Calculated properties

Task: estimate the r²SCAN result for the point defect Ga_N in wurtzite GaN (net charge -2 e) (remark: such values missed their lab check, which had only other elements).
Answer: Ga 2p EB(defective) − EB(pristine) in the initial-state picture for an atom 0.0 Å from the defect centre -2.08 eV, average change in gallium 2p binding energy from its perfect-crystal value for 4 atoms 2.2 Å from the defect center (initial-state approximation) -1.29 eV and Ga 2p EB(defective) − EB(pristine) in the initial-state picture for an atom 3.1 Å from the defect centre -0.63 eV

Q: What does r²SCAN give for the (Al_Ga–O_i) defect complex in beta-Ga2O3 (net charge -2, at the Ga lattice position having 6 O atoms 1.94 to 2.08 Å away) (remark: such values missed their lab check, which had only other elements)?
A: The Ga 2p EB(defective) − EB(pristine) in the initial-state picture for an atom 1.7 Å from the defect centre is -0.70 eV, the Ga 2p EB(defective) − EB(pristine) in the initial-state picture for an atom 2.0 Å from the defect centre is -1.03 eV, the Ga 2p EB(defective) − EB(pristine) in the initial-state picture for an atom 2.9 Å from the defect centre is -0.72 eV and the Ga 2p EB(defective) − EB(pristine) in the initial-state picture for an atom 3.6 Å from the defect centre is -0.99 eV.